Computed values

When the Al–vacancy complex (Al_La–Va_O) in hexagonal lanthanum oxide (P-3m1, #164) (charge +1, at a 6-fold site of O, C1 but nearly Cs symmetry, local vibrational mode: the 4th highest of 4, mainly a stretch of O-Al) is calculated with DFT-r2SCAN, the fractional contribution of the defect's aluminum atom to the kinetic energy of the mode is 0.29, the squared amplitude of the normalised mass-weighted eigenvector on one O atom at a distance of 1.81 Å from the defect Al is 0.18, the highest single-atom kinetic energy fraction of the mode among 3 O neighbors at 1.80 Å from the defect Al atom is 0.15, the KE(O)/KE(mode) for O at 1.80 Å from defect Al (2nd highest ratio of 3 such atoms) is 0.12, the mode kinetic energy fraction on O at 1.80 Å from the defect Al atom (3rd highest value among 3 such neighbors) is 0.09 and the tilt of the defect Al atom's oscillation direction away from the c-axis is 7 °.

When the Sc–O complex (Sc_Si–O_i) in 4H-silicon carbide (P6_3mc, #186) (4H polytype, charge +1, C1 but nearly Cs symmetry, local vibrational mode: the 2nd highest of 2, mostly of atoms other than the defect's O) is calculated with DFT-r2SCAN (remark: the ground state's spin is unsure; may lie within the host's longitudinal optical band), the mode KE fraction on one C (1.37 Å from defect O) is 0.67, the modal KE fraction (nearby Si, higher value of 2) is 0.10 and the mode kinetic energy fraction on the smaller contributor of 2 nearby Si atoms is 0.10.

When the Sb–O complex (Sb_Si–O_i) in zinc-blende SiGe (an ordered alloy, charge -1, Cs symmetry, local vibrational mode: the 8th highest of 8, in a phonon gap) is calculated with DFT-r2SCAN, the fractional contribution of the defect's oxygen atom to the kinetic energy of the mode is 0.56, the kinetic energy fraction of the mode localized on a Ge atom near the defect is 0.03 and the angle between ⟨110⟩ and the displacement of the defect O atom is 9 °.

When the C–Si complex (C_O–Si_Ga) in β-gallium oxide (C2/m, #12) (charge 0, at a 3-fold site of O and a 4-fold site of Ga, C1 symmetry, local vibrational mode: the 2nd highest of 4) is calculated with DFT-r2SCAN (remark: may lie within the host's longitudinal optical band), the fractional contribution of the defect's silicon atom to the kinetic energy of the mode is 0.29, the fraction of the mode's kinetic energy on an O atom 1.67 Å from the defect's Si (larger fraction of 2 such atoms) is 0.28, the kinetic energy distribution (KED) fraction for the more weakly contributing of 2 O atoms located 1.67 Å from the defect Si is 0.16 and the squared amplitude of the normalised mass-weighted eigenvector on one O atom at a distance of 1.69 Å from the defect Si is 0.05.

When Al on Ge's site next to N on Ge's site in diamond-cubic Ge (Fd-3m) (at the measured lattice, charge 0, C3v symmetry, local vibrational mode: the 3rd highest of 4, shared by the defect's N and Al, 2-fold degenerate) is calculated with DFT-r2SCAN, the fractional contribution of the defect's aluminum atom to the kinetic energy of the mode is 0.59, the fractional contribution of the defect's nitrogen atom to the kinetic energy of the mode is 0.13, the mode KE fraction on one Ge at 2.52 Å from defect Al (max. of 3 values) is 0.07, the 2nd largest fractional contribution to the mode kinetic energy among the 3 Ge neighbours 2.52 Å away from the Al of the defect is 0.07 and the 3rd highest kinetic energy distribution (KED) fraction among the 3 germanium atoms 2.52 Å from the defect's aluminum is 0.07.

We ran DFT-r2SCAN on the B–N complex (B_Ga–N_i) in α-gallium nitride (charge +2, Cs symmetry, local vibrational mode: the 11th highest of 11, in a phonon gap) and found that its fractional contribution of the defect's nitrogen atom to the kinetic energy of the mode is 0.20, its squared amplitude of the normalised mass-weighted eigenvector on one N atom at a distance of 1.47 Å from the defect B is 0.20, its mode KE fraction on an N neighbour at 1.40 Å from the defect N (higher value of 2 such neighbours) is 0.10, its fractional contribution to the mode kinetic energy from the lesser contributor of 2 nitrogen atoms 1.40 Å from the defect's nitrogen is 0.09, its fractional contribution of the defect's boron atom to the kinetic energy of the mode is 0.09 and its squared amplitude of the normalised mass-weighted eigenvector on one N atom at a distance of 1.46 Å from the defect B is 0.06.

We ran DFT-r2SCAN on the Si–O complex (Si_In–O_i) in bixbyite indium oxide (Ia-3, #206) (charge +2, C1 symmetry, local vibrational mode: the 5th highest of 5, in a phonon gap) (remark: may lie within the host's longitudinal optical band) and found that its squared amplitude of the normalised mass-weighted eigenvector on one O atom at a distance of 1.78 Å from the defect Si is 0.15, its squared amplitude of the normalised mass-weighted eigenvector on one O atom at a distance of 1.77 Å from the defect Si is 0.12, its fractional contribution of the defect's silicon atom to the kinetic energy of the mode is 0.08, its squared amplitude of the normalised mass-weighted eigenvector on one O atom at a distance of 1.74 Å from the defect Si is 0.08, its fractional contribution of the defect's oxygen atom to the kinetic energy of the mode is 0.08 and its squared amplitude of the normalised mass-weighted eigenvector on one O atom at a distance of 1.91 Å from the defect Si is 0.05.

When the Zn–Li complex (Zn_Ga–Li_i) in zinc-blende gallium arsenide (charge 0, C2v symmetry, local vibrational mode: the 2nd highest of 3) is calculated with DFT-r2SCAN, the fractional contribution of the defect's lithium atom to the kinetic energy of the mode is 0.86, the fraction of the mode's kinetic energy on an As atom 2.47 Å from the defect's Li (larger fraction of 2 such atoms) is 0.03, the kinetic energy distribution (KED) fraction for the more weakly contributing of 2 As atoms located 2.47 Å from the defect Li is 0.03, the squared amplitude of the normalised mass-weighted eigenvector on one As atom at a distance of 2.52 Å from the defect Li is 0.03 and the angle between ⟨100⟩ and the displacement of the defect Li atom is 8 °.

We ran DFT-r2SCAN on N on S's site next to a vacancy of S in 2H-WS2 (P63/mmc) (2H polytype, at the measured lattice, charge -1, C1 symmetry, local vibrational mode: the highest of 4, mainly a stretch of W-N) and found that its fractional contribution of the defect's nitrogen atom to the kinetic energy of the mode is 0.93, its mode KE fraction on one W (2.02 Å from defect N) is 0.03 and its tilt of the defect N atom's oscillation direction away from the c-axis is 44 °.

When C on P's site next to P on In's site in zinc-blende InP (F-43m) (charge -1, C3v symmetry, local vibrational mode: the 2nd highest of 6, 2-fold degenerate) is calculated with DFT-r2SCAN, the fractional contribution of the defect's carbon atom to the kinetic energy of the mode is 0.84 and the fractional contribution of the defect's phosphorus atom to the kinetic energy of the mode is 0.08.

When the Be–Si complex (Be_Ga–Si_In) in CuAu-I ordered InGaAs2 (P-4m2, #115) (In and Ga in alternate (001) planes (the real alloy is mostly random), charge 0, C1 symmetry, local vibrational mode: the highest of 6) is calculated with DFT-r2SCAN, the fractional contribution of the defect's beryllium atom to the kinetic energy of the mode is 0.93, the fraction of the mode's kinetic energy on an As atom 2.30 Å from the defect's Be (larger fraction of 2 such atoms) is 0.03, the kinetic energy distribution (KED) fraction for the more weakly contributing of 2 As atoms located 2.30 Å from the defect Be is 0.03 and the tilt of the defect Be atom's oscillation direction away from the c-axis is 47 °.

We ran DFT-r2SCAN on Al on Ge's site next to P on Ge's site in α-quartz GeO2 (P3121) (charge 0, C1 symmetry, local vibrational mode: the 7th highest of 12, in a phonon gap) (remark: may lie within the host's longitudinal optical band) and found that its fractional contribution of the defect's aluminum atom to the kinetic energy of the mode is 0.36, its squared amplitude of the normalised mass-weighted eigenvector on one O atom at a distance of 1.73 Å from the defect Al is 0.17, its squared amplitude of the normalised mass-weighted eigenvector on one O atom at a distance of 1.74 Å from the defect Al is 0.15, its kinetic energy fraction of the mode localized on a Ge atom near the defect is 0.06 and its tilt of the defect Al atom's oscillation direction away from the c-axis is 62 °.

When O on As's site next to O on As's site in zinc-blende AlAs (F-43m) (charge +2, C2v symmetry, local vibrational mode: the 4th highest of 10 found about its light atoms, shared by the defect's O and O) is calculated with DFT-r2SCAN (remark: further local modes may be missing), the mode kinetic energy fraction on one of the two defect O atoms is 0.37, the mode kinetic energy fraction on the second of the defect's two O atoms is 0.37, the highest single-atom kinetic energy fraction of the mode among 4 Al neighbors at 1.94 Å from the defect O atom is 0.04, the KE(Al)/KE(mode) for Al at 1.94 Å from defect O (2nd highest ratio of 4 such atoms) is 0.04, the mode kinetic energy fraction on Al at 1.94 Å from the defect O atom (3rd highest value among 4 such neighbors) is 0.04 and the weight in the mode's kinetic energy distribution (KED) of a single Al at 1.94 Å from the defect O, 4th highest of 4 such atoms is 0.04.

When the C–Sr complex (C_O–Sr_Hf) in orthorhombic hafnium oxide (Pca2_1, #29) (charge -1, at a 3-fold site of O, C1 symmetry, local vibrational mode: the highest of 2, mainly a stretch of O-C) is calculated with DFT-r2SCAN, the fractional contribution of the defect's carbon atom to the kinetic energy of the mode is 0.65 and the squared amplitude of the normalised mass-weighted eigenvector on one O atom at a distance of 1.47 Å from the defect C is 0.32.

When the N–vacancy complex (N_P–Va_P) in 3C-gallium phosphide (charge -1, C1 symmetry, local vibrational mode: the highest of 3) is calculated with DFT-r2SCAN, the fractional contribution of the defect's nitrogen atom to the kinetic energy of the mode is 0.92, the mode KE fraction on one Ga (2.04 Å from defect N) is 0.02 and the angle between ⟨110⟩ and the displacement of the defect N atom is 16 °.

When the N–O complex (N_Se–O_Se) in 2H-tungsten diselenide (P6_3/mmc, #194) (2H polytype, at the measured lattice, charge -1, C3v symmetry, local vibrational mode: the 3rd highest of 5, shared by the defect's N and O) is calculated with DFT-r2SCAN, the fractional contribution of the defect's oxygen atom to the kinetic energy of the mode is 0.56, the fractional contribution of the defect's nitrogen atom to the kinetic energy of the mode is 0.36, the mode KE fraction on one W at 2.02 Å from defect N (max. of 3 values) is 0.03, the 2nd largest fractional contribution to the mode kinetic energy among the 3 W neighbours 2.02 Å away from the N of the defect is 0.03, the 3rd highest kinetic energy distribution (KED) fraction among the 3 tungsten atoms 2.02 Å from the defect's nitrogen is 0.03 and the tilt of the defect O atom's oscillation direction away from the c-axis is 0 °.

We ran DFT-r2SCAN on the vacancy–F complex (Va_Ca–F_i) in cubic calcium fluoride (Fm-3m, #225) (charge -1, C3v symmetry, local vibrational mode: the only one, mainly a stretch of F-F) (remark: the structure may be metastable in r2SCAN) and found that its fractional contribution of the defect's fluorine atom to the kinetic energy of the mode is 0.50, its fraction of the mode's kinetic energy on one F atom 1.41 Å from the defect F atom is 0.50 and its angle between ⟨111⟩ and the displacement of the defect F atom is 1 °.

When the Ge–O complex (Ge_Zr–O_i) in m-zirconia (charge 0, at a 4-fold site of O, C1 symmetry, local vibrational mode: the only one, mainly a stretch of O-O) is calculated with DFT-r2SCAN (remark: the structure may be metastable in r2SCAN), the fraction of the mode's kinetic energy on one O atom 1.43 Å from the defect O atom is 0.54 and the fractional contribution of the defect's oxygen atom to the kinetic energy of the mode is 0.45.

We ran DFT-r2SCAN on the Ga–Si complex (Ga_Al–Si_Al) in wurtzite aluminum nitride (P6_3mc, #186) (charge -1, Cs symmetry, local vibrational mode: the only one, mainly a stretch of N-Si) and found that its squared amplitude of the normalised mass-weighted eigenvector on one N atom at a distance of 1.68 Å from the defect Si is 0.70, its fractional contribution of the defect's silicon atom to the kinetic energy of the mode is 0.20 and its tilt of the defect Si atom's oscillation direction away from the c-axis is 12 °.

We ran DFT-r2SCAN on the C–La complex (C_Al–La_Al) in α-alumina (charge 0, C1 symmetry, local vibrational mode: the 3rd highest of 3, mainly a stretch of O-C) and found that its squared amplitude of the normalised mass-weighted eigenvector on one O atom at a distance of 1.44 Å from the defect C is 0.35, its fractional contribution of the defect's carbon atom to the kinetic energy of the mode is 0.24, its squared amplitude of the normalised mass-weighted eigenvector on one O atom at a distance of 1.33 Å from the defect C is 0.17, its squared amplitude of the normalised mass-weighted eigenvector on one O atom at a distance of 1.34 Å from the defect C is 0.07 and its tilt of the defect C atom's oscillation direction away from the c-axis is 29 °.

We ran DFT-r2SCAN on B on Be's site next to B on Be's site in wurtzite BeO (P63mc) (charge 0, C1 symmetry, local vibrational mode: the 2nd highest of 2, shared by the defect's B and B) (remark: may lie within the host's longitudinal optical band) and found that its fraction of the mode's kinetic energy on the defect B atom that is farther from its nearest O is 0.43, its proportion of the vibrational mode's kinetic energy carried by the defect B with the smaller separation from its closest O is 0.15, its squared amplitude of the normalised mass-weighted eigenvector on one O atom at a distance of 1.50 Å from the defect B is 0.07, its squared amplitude of the normalised mass-weighted eigenvector on one O atom at a distance of 1.51 Å from the defect B is 0.04, its squared amplitude of the normalised mass-weighted eigenvector on one O atom at a distance of 1.40 Å from the defect B is 0.04 and its angle of the vibration direction to the c-axis for the defect's boron atom with the greater distance to its nearest oxygen neighbor is 76 °.

When the F–Si complex (F_O–Si_Hf) in HZO (Pc, #7) (polar orthorhombic phase, Hf and Zr in alternate (001) planes, charge +1, at a 3-fold site of O, C1 symmetry, local vibrational mode: the highest of 3) is calculated with DFT-r2SCAN, the fractional contribution of the defect's silicon atom to the kinetic energy of the mode is 0.45, the squared amplitude of the normalised mass-weighted eigenvector on one O atom at a distance of 1.62 Å from the defect Si is 0.36, the squared amplitude of the normalised mass-weighted eigenvector on one O atom at a distance of 1.64 Å from the defect Si is 0.12 and the squared amplitude of the normalised mass-weighted eigenvector on one O atom at a distance of 1.63 Å from the defect Si is 0.03.

When the Cl–H complex (Cl_Te–H_i) in cubic zinc telluride (F-43m, #216) (charge 0, C2v symmetry, local vibrational mode: the 3rd highest of 4, a bend or wag of H across its bonds to Zn and Zn) is calculated with DFT-r2SCAN, the fractional contribution of the defect's hydrogen atom to the kinetic energy of the mode is 0.99 and the angle between ⟨110⟩ and the displacement of the defect H atom is 0 °.

When the Li–H complex (Li_Zn–H_i) in zinc-blende ZnSe (F-43m, #216) (charge 0, C3v symmetry, local vibrational mode: the 3rd highest of 3, a bend or wag of H across its bond to Se, 2-fold degenerate) is calculated with DFT-r2SCAN (remark: the cell may be too small; less sure, as it changed much with one k-point), the fractional contribution of the defect's hydrogen atom to the kinetic energy of the mode is 0.84, the fractional contribution of the defect's lithium atom to the kinetic energy of the mode is 0.09 and the mode KE fraction on one Se (1.47 Å from defect H) is 0.03.